First-principles data

| compound | symmetry | system | method | remark | volume change per Si atom relative to the pure host [Å³] |
|---|---|---|---|---|---|
| Ge | Fd-3m, cubic | periodically ordered alloy containing 1 Si_Ge per 16 Ge lattice sites, neutral Ge15Si cell of symmetry R3m | r²SCAN | good to about 1 Å³ | -3.2 |